Computed values

compound	symmetry	system	method	remark	maximum spin magnetic moment on a single atom [μB]
C12H12Br2Cl2CuN2	No. 2	under biaxial strain of +3% in the (001) plane, other dimensions fixed	HSE06+D3	-	0.585
Li2MnGeSe4	I-42m	spins parallel	r²SCAN50	-	4.476
PbCoS2	No. 129	AFM, alternating (110) planes	AM05	doubtful	0.000
EuFCl	No. 129	-	PBEsol+D3(BJ)	-	6.992